Relaxed structures from a DFT study of the aqueous cleavage of the Zn-O bond of Zn(OH)(H2O)2-OZn(OH)(H2O)2 (a cluster model of an oxide of In, Ga, Zn or Sn, such as IGZO or ITO) by HCl; 3 further explicit waters, its parts already together

They can include metastable forms and fragments. Learned potentials proposed many of the starting structures.

An intermediate (1 Cl, 17 H, 10 O and 2 Zn atoms, singlet), relaxed in B3LYP-D4 in a continuum of water:
30
pbc="F F F"
O -2.693 0.74 0.427
Zn -0.864 0.126 -0.577
O 0.725 -0.297 -1.961
O -0.246 2.16 -0.617
O 0.146 -0.178 1.191
Zn 2.12 0.213 1.056
O 2.139 2.026 0.279
O -1.386 -1.955 -0.597
O 2.544 -1.134 -0.341
Cl 3.232 -0.043 3.043
O -1.407 1.271 2.76
O -2.111 0.357 -2.362
O 0.937 -3.216 -0.155
H -2.411 1.002 1.342
H 1.528 -0.627 -1.428
H -0.709 0.756 2.255
H 0.715 2.189 -0.233
H -0.785 2.707 -0.026
H 2.345 2.695 0.946
H -0.551 -2.482 -0.437
H -1.719 -2.245 -1.46
H 0.994 -3.584 0.74
H 3.475 -1.218 -0.59
H 0.025 -1.094 1.481
H -1.072 2.179 2.811
H -3.323 0.013 0.544
H -1.592 0.472 -3.174
H -2.694 1.132 -2.322
H 1.617 -2.474 -0.185
H 1.022 0.509 -2.41

The products' complex (1 Cl, 17 H, 10 O and 2 Zn atoms, singlet), relaxed in B3LYP-D4 in a continuum of water:
30
pbc="F F F"
O -2.886 -1.188 -0.309
Zn -1.143 -0.574 0.572
O 0.31 -1.618 -0.204
O -0.881 1.356 -0.05
O -1.272 -0.403 2.498
Zn 2.288 0.8 1.861
O 1.653 1.73 0.284
O 0.779 0.874 3.239
O 2.305 -1.173 1.313
Cl 4.244 1.349 2.855
O -2.65 -0.828 -2.907
O 1.593 0.077 -1.88
O -0.721 1.076 -2.798
H -2.848 -1.075 -1.309
H 0.092 -2.548 -0.359
H -2.303 -1.619 -3.349
H -0.977 1.402 -1.029
H 0.1 1.591 0.11
H 1.974 2.641 0.235
H 1.038 0.572 4.123
H -0.07 0.324 2.97
H 2.289 -1.775 2.073
H 1.5 -1.429 0.717
H -1.283 -1.272 2.925
H -1.925 -0.155 -2.966
H -3.678 -0.715 -0.008
H 1.742 0.745 -1.162
H -0.61 1.768 -3.468
H 1.146 -0.658 -1.384
H 0.193 0.725 -2.595

The reactants' complex (1 Cl, 17 H, 10 O and 2 Zn atoms, singlet), relaxed in B3LYP-D4 in a continuum of water:
30
pbc="F F F"
O 1.04 3.003 -0.826
Zn 0.739 1.128 0.242
O 0.285 0.323 -1.699
O 2.829 0.647 -0.189
O 0.615 -0.487 1.432
Zn -0.843 -1.805 1.29
O -0.923 -3.129 2.678
O -2.392 -0.693 0.761
O -0.445 -2.783 -0.561
Cl 2.376 -2.031 -1.73
O -2.115 -0.957 -1.803
O 1.4 2.386 1.924
O -1.284 1.624 0.611
H 0.598 3.001 -1.69
H 0.901 -0.426 -1.867
H -0.62 -0.066 -1.794
H 3.245 1.282 -0.792
H 2.845 -0.218 -0.669
H 1.479 -0.907 1.536
H -3.194 -0.839 1.282
H 0.698 3.786 -0.366
H 0.473 -2.605 -0.882
H -1.029 -2.345 -1.219
H -1.652 -3.744 2.514
H -2.879 -0.857 -2.39
H -2.433 -0.826 -0.855
H 2.25 2.828 1.771
H 1.541 1.839 2.714
H -1.688 2.114 -0.121
H -1.816 0.757 0.697

An intermediate (1 Cl, 17 H, 10 O and 2 Zn atoms, singlet), relaxed in B3LYP-D4 in a continuum of water:
30
pbc="F F F"
O -1.702 -0.847 -2.034
Zn 0.152 -0.778 -1.489
O 0.425 -1.409 0.459
O 1.726 0.031 -2.297
O -0.258 1.371 -0.494
Zn 1.398 1.998 0.616
O 0.64 -2.812 -2.268
O -3.111 -1.347 0.107
O 1.393 0.508 1.864
Cl 1.225 4.137 1.283
O -2.236 1.029 1.12
O 2.806 1.678 -0.794
O -0.756 0.676 3.404
H -1.827 -1.511 -2.727
H 0.836 -0.686 1.058
H -0.427 -1.634 0.866
H 2.397 0.969 -1.483
H 2.337 -0.634 -2.642
H 1.528 -3.114 -2.017
H 0.04 -3.495 -1.927
H -2.591 0.14 0.862
H -2.572 -1.225 -0.744
H 2.249 0.342 2.284
H 0.111 0.64 2.903
H -1.074 1.262 0.117
H -1.78 0.898 1.989
H 3.038 2.471 -1.301
H -2.741 -2.133 0.537
H -0.518 1.994 -1.192
H -0.71 1.479 3.943
